Simulation summary

crystal; system; theory; remark; ⁷¹Ga NMR quadrupolar coupling parameter C_Q [MHz]; asymmetry parameter of the nuclear quadrupole interaction
amorphous InGaZnO₄; Ga atom (bonded to 4 O at 1.84 to 1.87 Å) (the 3rd highest in coupling of 3 such), defect-free, melt-quenched sample 8; r2SCAN meta-GGA; "such values missed their lab check; a learned potential made the glass"; -9.1; 0.56